First-principles data

SiO2 on Si(001) (model 3), Si atom (bonded to 4 Si at 2.34 to 2.37 Å; 3.9 Å from the defect's centre; 8.8 Å into the Si from the interface) at a Si vacancy (charge 0; 8.8 Å into the Si from the interface) in a stack | hybrid DFT (HSE06) (remark: one small model of the interface) | intrinsic-atomic-orbital (IAO) charge of Si (ground state): 0.00 e